DFT results

According to HSE06, on r2SCAN+rVV10's cells, V3TlO8 (space group #11) has a HSE06 bandgap deformation potential dE_g/dlnV of 6.08 eV and a pressure coefficient of the HSE06 band gap of -158.6 meV per GPa.